Calculated properties

free-standing HfO2 slab (parent phase: polar orthorhombic Pca21, orientation: (001), cation layers: 6), polar axis: c, cell: 1×2 (52 Å²), adsorbates per cell: 2 OH⁻ on the positive face and 2 H⁺ on the negative, doping per cell: 1 Ce_Hf, dopant position: outermost cation layer of the negative face | LDA on r²SCAN+rVV10 geometries (remark: not checked against measurements) | solution energy (taking up fluorite CeO2 and giving off monoclinic HfO2) -0.559 eV per Ce